First-principles data

- antiparallel bilayer of boron phosphide with its upper layer shifted 5/12 of the cell's long diagonal from Ab Ac stacking, sites lettered from the bottom, anions in capitals, Ab Ba is at 1/3: r2SCAN+rVV10 (remark: not checked against measurements) energy relative to Ab Ba stacking -3.73 meV per unit cell, van der Waals gap (distance between facing atomic planes) 3.996 Å